[G0W0@ωB97X-D3(BJ)//ωB97X-D3(BJ)] gaseous MoH2F, name: fluorodihydridomolybdenum (remark: not checked against measurements): binding energy of occupied level 1 counted down from the HOMO, degenerate levels counted once = 9.2 eV, binding energy of occupied level 2 counted down from the HOMO, degenerate levels counted once = 9.6 eV, binding energy of occupied level 3 counted down from the HOMO, degenerate levels counted once = 11.5 eV, binding energy of occupied level 4 counted down from the HOMO, degenerate levels counted once = 11.7 eV, binding energy of occupied level 5 counted down from the HOMO, degenerate levels counted once = 11.9 eV, binding energy of occupied level 6 counted down from the HOMO, degenerate levels counted once = 12.1 eV
[G0W0@ωB97X-D3(BJ)//ωB97X-D3(BJ)] gaseous TaF3Cl2, name: dichlorotrifluorotantalum (remark: not checked against measurements): binding energy of occupied level 1 counted down from the HOMO, degenerate levels counted once = 12.8 eV, binding energy of occupied level 2 counted down from the HOMO, degenerate levels counted once = 12.9 eV, binding energy of occupied level 3 counted down from the HOMO, degenerate levels counted once = 13.0 eV, binding energy of occupied level 4 counted down from the HOMO, degenerate levels counted once = 13.4 eV, binding energy of occupied level 5 counted down from the HOMO, degenerate levels counted once = 14.2 eV, binding energy of occupied level 6 counted down from the HOMO, degenerate levels counted once = 14.9 eV
[G0W0@ωB97X-D3(BJ)//ωB97X-D3(BJ)] gaseous Si(NEt2), name: (diethylamido)silicon (remark: not checked against measurements): binding energy of occupied level 1 counted down from the HOMO, degenerate levels counted once = 6.6 eV, binding energy of occupied level 2 counted down from the HOMO, degenerate levels counted once = 9.4 eV, binding energy of occupied level 3 counted down from the HOMO, degenerate levels counted once = 9.9 eV, binding energy of occupied level 4 counted down from the HOMO, degenerate levels counted once = 10.6 eV, binding energy of occupied level 5 counted down from the HOMO, degenerate levels counted once = 12.6 eV, binding energy of occupied level 6 counted down from the HOMO, degenerate levels counted once = 12.6 eV
[G0W0@ωB97X-D3(BJ)//ωB97X-D3(BJ)] gaseous Mo(C6H6), name: (benzene)molybdenum (remark: not checked against measurements): binding energy of occupied level 1 counted down from the HOMO, degenerate levels counted once = 5.8 eV, binding energy of occupied level 2 counted down from the HOMO, degenerate levels counted once = 6.4 eV, binding energy of occupied level 3 counted down from the HOMO, degenerate levels counted once = 9.9 eV, binding energy of occupied level 4 counted down from the HOMO, degenerate levels counted once = 11.9 eV, binding energy of occupied level 5 counted down from the HOMO, degenerate levels counted once = 12.2 eV, binding energy of occupied level 6 counted down from the HOMO, degenerate levels counted once = 14.2 eV
[G0W0@ωB97X-D3(BJ)//ωB97X-D3(BJ)] gaseous Ru(MeCp)(NH2), name: amido(methylcyclopentadienyl)ruthenium (remark: not checked against measurements): binding energy of occupied level 1 counted down from the HOMO, degenerate levels counted once = 7.0 eV, binding energy of occupied level 2 counted down from the HOMO, degenerate levels counted once = 7.3 eV, binding energy of occupied level 3 counted down from the HOMO, degenerate levels counted once = 7.5 eV, binding energy of occupied level 4 counted down from the HOMO, degenerate levels counted once = 8.9 eV, binding energy of occupied level 5 counted down from the HOMO, degenerate levels counted once = 9.3 eV, binding energy of occupied level 6 counted down from the HOMO, degenerate levels counted once = 10.1 eV
[G0W0@ωB97X-D3(BJ)//ωB97X-D3(BJ)] gaseous Al(hfac), name: (hexafluoroacetylacetonato)aluminium: binding energy of occupied level 1 counted down from the HOMO, degenerate levels counted once = 8.4 eV
[G0W0@ωB97X-D3(BJ)//ωB97X-D3(BJ)] gaseous ZnH, name: zinc monohydride (remark: not checked against measurements): binding energy of occupied level 1 counted down from the HOMO, degenerate levels counted once = 7.8 eV, binding energy of occupied level 2 counted down from the HOMO, degenerate levels counted once = 11.2 eV, binding energy of occupied level 3 counted down from the HOMO, degenerate levels counted once = 12.2 eV, binding energy of occupied level 4 counted down from the HOMO, degenerate levels counted once = 17.3 eV
[G0W0@ωB97X-D3(BJ)//ωB97X-D3(BJ)] gaseous SiCpMe2, name: (cyclopentadienyl)dimethylsilicon (remark: not checked against measurements): binding energy of occupied level 1 counted down from the HOMO, degenerate levels counted once = 7.4 eV, binding energy of occupied level 2 counted down from the HOMO, degenerate levels counted once = 8.4 eV, binding energy of occupied level 3 counted down from the HOMO, degenerate levels counted once = 9.7 eV, binding energy of occupied level 4 counted down from the HOMO, degenerate levels counted once = 9.9 eV, binding energy of occupied level 5 counted down from the HOMO, degenerate levels counted once = 11.1 eV, binding energy of occupied level 6 counted down from the HOMO, degenerate levels counted once = 12.0 eV
[G0W0@ωB97X-D3(BJ)//ωB97X-D3(BJ)] gaseous H2Se, name: hydrogen selenide: binding energy of occupied level 1 counted down from the HOMO, degenerate levels counted once = 9.7 eV, binding energy of occupied level 2 counted down from the HOMO, degenerate levels counted once = 12.9 eV, binding energy of occupied level 3 counted down from the HOMO, degenerate levels counted once = 14.7 eV
[G0W0@ωB97X-D3(BJ)//ωB97X-D3(BJ)] gaseous InCl2(OMe), name: dichloro(methoxo)indium: binding energy of occupied level 1 counted down from the HOMO, degenerate levels counted once = 10.8 eV
[G0W0@ωB97X-D3(BJ)//ωB97X-D3(BJ)] gaseous CF2BrI, name: bromodifluoroiodomethane: binding energy of occupied level 1 counted down from the HOMO, degenerate levels counted once = 10.3 eV, binding energy of occupied level 2 counted down from the HOMO, degenerate levels counted once = 10.6 eV, binding energy of occupied level 3 counted down from the HOMO, degenerate levels counted once = 11.7 eV, binding energy of occupied level 4 counted down from the HOMO, degenerate levels counted once = 12.6 eV, binding energy of occupied level 5 counted down from the HOMO, degenerate levels counted once = 15.2 eV, binding energy of occupied level 6 counted down from the HOMO, degenerate levels counted once = 15.9 eV
[G0W0@ωB97X-D3(BJ)//ωB97X-D3(BJ)] gaseous B(PH3), name: (phosphine)boron (remark: not checked against measurements; a ground state's spin is unsure): binding energy of occupied level 1 counted down from the HOMO, degenerate levels counted once = 7.1 eV, binding energy of occupied level 2 counted down from the HOMO, degenerate levels counted once = 8.4 eV, binding energy of occupied level 3 counted down from the HOMO, degenerate levels counted once = 9.0 eV, binding energy of occupied level 4 counted down from the HOMO, degenerate levels counted once = 14.3 eV, binding energy of occupied level 5 counted down from the HOMO, degenerate levels counted once = 14.7 eV, binding energy of occupied level 6 counted down from the HOMO, degenerate levels counted once = 14.9 eV
[G0W0@ωB97X-D3(BJ)//ωB97X-D3(BJ)] gaseous InMe3, name: trimethylindium (TMIn): binding energy of occupied level 1 counted down from the HOMO, degenerate levels counted once = 9.2 eV
[G0W0@ωB97X-D3(BJ)//ωB97X-D3(BJ)] gaseous MoCl5(SMe), name: pentachloro(methanethiolato)molybdenum (remark: not checked against measurements; spin-contaminated): binding energy of occupied level 1 counted down from the HOMO, degenerate levels counted once = 9.2 eV, binding energy of occupied level 2 counted down from the HOMO, degenerate levels counted once = 10.1 eV, binding energy of occupied level 3 counted down from the HOMO, degenerate levels counted once = 10.6 eV, binding energy of occupied level 4 counted down from the HOMO, degenerate levels counted once = 11.0 eV, binding energy of occupied level 5 counted down from the HOMO, degenerate levels counted once = 11.3 eV, binding energy of occupied level 6 counted down from the HOMO, degenerate levels counted once = 11.5 eV
[G0W0@ωB97X-D3(BJ)//ωB97X-D3(BJ)] gaseous V(NMe2)3, name: tris(dimethylamido)vanadium (remark: not checked against measurements): binding energy of occupied level 1 counted down from the HOMO, degenerate levels counted once = 7.2 eV, binding energy of occupied level 2 counted down from the HOMO, degenerate levels counted once = 7.5 eV, binding energy of occupied level 3 counted down from the HOMO, degenerate levels counted once = 7.5 eV, binding energy of occupied level 4 counted down from the HOMO, degenerate levels counted once = 7.8 eV, binding energy of occupied level 5 counted down from the HOMO, degenerate levels counted once = 7.9 eV, binding energy of occupied level 6 counted down from the HOMO, degenerate levels counted once = 8.1 eV
[G0W0@ωB97X-D3(BJ)//ωB97X-D3(BJ)] gaseous Rh(allyl)3, name: tris(allyl)rhodium (remark: not checked against measurements): binding energy of occupied level 1 counted down from the HOMO, degenerate levels counted once = 7.7 eV, binding energy of occupied level 2 counted down from the HOMO, degenerate levels counted once = 8.0 eV, binding energy of occupied level 3 counted down from the HOMO, degenerate levels counted once = 8.2 eV, binding energy of occupied level 4 counted down from the HOMO, degenerate levels counted once = 8.5 eV, binding energy of occupied level 5 counted down from the HOMO, degenerate levels counted once = 9.7 eV, binding energy of occupied level 6 counted down from the HOMO, degenerate levels counted once = 10.6 eV
[G0W0@ωB97X-D3(BJ)//ωB97X-D3(BJ)] gaseous CH2FBr, name: bromofluoromethane: binding energy of occupied level 1 counted down from the HOMO, degenerate levels counted once = 11.0 eV, binding energy of occupied level 2 counted down from the HOMO, degenerate levels counted once = 11.2 eV, binding energy of occupied level 3 counted down from the HOMO, degenerate levels counted once = 13.1 eV, binding energy of occupied level 4 counted down from the HOMO, degenerate levels counted once = 14.3 eV, binding energy of occupied level 5 counted down from the HOMO, degenerate levels counted once = 16.9 eV, binding energy of occupied level 6 counted down from the HOMO, degenerate levels counted once = 18.2 eV
[G0W0@ωB97X-D3(BJ)//ωB97X-D3(BJ)] gaseous BOF, name: fluorooxoboron: binding energy of occupied level 1 counted down from the HOMO, degenerate levels counted once = 13.6 eV, binding energy of occupied level 2 counted down from the HOMO, degenerate levels counted once = 15.6 eV, binding energy of occupied level 3 counted down from the HOMO, degenerate levels counted once = 18.8 eV
[G0W0@ωB97X-D3(BJ)//ωB97X-D3(BJ)] gaseous SnMe3(SMe), name: (methanethiolato)trimethyltin: binding energy of occupied level 1 counted down from the HOMO, degenerate levels counted once = 8.6 eV
[G0W0@ωB97X-D3(BJ)//ωB97X-D3(BJ)] gaseous ZnEt2(NH3), name: amminediethylzinc: binding energy of occupied level 1 counted down from the HOMO, degenerate levels counted once = 8.1 eV
[G0W0@ωB97X-D3(BJ)//ωB97X-D3(BJ)] gaseous YOBr, name: bromooxoyttrium (remark: not checked against measurements): binding energy of occupied level 1 counted down from the HOMO, degenerate levels counted once = 9.3 eV, binding energy of occupied level 2 counted down from the HOMO, degenerate levels counted once = 9.9 eV, binding energy of occupied level 3 counted down from the HOMO, degenerate levels counted once = 10.0 eV, binding energy of occupied level 4 counted down from the HOMO, degenerate levels counted once = 10.2 eV, binding energy of occupied level 5 counted down from the HOMO, degenerate levels counted once = 10.3 eV, binding energy of occupied level 6 counted down from the HOMO, degenerate levels counted once = 10.9 eV
[G0W0@ωB97X-D3(BJ)//ωB97X-D3(BJ)] gaseous Al(EtCp)Me2, name: (ethylcyclopentadienyl)dimethylaluminium: binding energy of occupied level 1 counted down from the HOMO, degenerate levels counted once = 8.1 eV
[G0W0@ωB97X-D3(BJ)//ωB97X-D3(BJ)] gaseous ZrH(NHMe)3, name: hydridotris(methylamido)zirconium (remark: not checked against measurements): binding energy of occupied level 1 counted down from the HOMO, degenerate levels counted once = 8.8 eV, binding energy of occupied level 2 counted down from the HOMO, degenerate levels counted once = 9.0 eV, binding energy of occupied level 3 counted down from the HOMO, degenerate levels counted once = 9.4 eV, binding energy of occupied level 4 counted down from the HOMO, degenerate levels counted once = 11.6 eV, binding energy of occupied level 5 counted down from the HOMO, degenerate levels counted once = 14.0 eV, binding energy of occupied level 6 counted down from the HOMO, degenerate levels counted once = 14.3 eV
[G0W0@ωB97X-D3(BJ)//ωB97X-D3(BJ)] gaseous VCp2, name: bis(cyclopentadienyl)vanadium (remark: not checked against measurements): binding energy of occupied level 1 counted down from the HOMO, degenerate levels counted once = 6.7 eV, binding energy of occupied level 2 counted down from the HOMO, degenerate levels counted once = 7.1 eV, binding energy of occupied level 3 counted down from the HOMO, degenerate levels counted once = 8.6 eV, binding energy of occupied level 4 counted down from the HOMO, degenerate levels counted once = 8.8 eV, binding energy of occupied level 5 counted down from the HOMO, degenerate levels counted once = 8.9 eV, binding energy of occupied level 6 counted down from the HOMO, degenerate levels counted once = 9.2 eV